DFT results

| Crystal | Case | Method | Remark | Quadrupole coupling eQVzz/h of ⁹¹Zr [MHz] | Net spin on the atom (in its Voronoi cell) [electrons] |
|---|---|---|---|---|---|
| m-zirconia | complex of an interstitial F atom and a substitutional Nb impurity at the Zr site, charge +1, spin 1/2, about C1 symmetry, nucleus: Zr with 7 O at 2.05 to 2.28 Å, 4.27 Å from the atom with the most spin | r2SCAN on HSE06 geometries | a lower, rearranged state exists | -27.2 | 0.005 |